{"compound": "rhodium monosilicide (RhSi)", "space_group": "Pnma", "system": "P on Si's site near Si on Rh's site", "method": "GGA-PBEsol", "remark": "not checked against measurements", "formation energy relative to the P_Rh substitution [eV]": -0.32}